Computed values

According to HISS, Bi₂O₂Se (bismuth oxyselenide) (No. 139) (+3% biaxial strain in the (100) plane, other dimensions held) has a calculated energy gap of 1.15 eV. According to MVS, NaRbO (No. 216) has a calculated energy gap of 2.07 eV.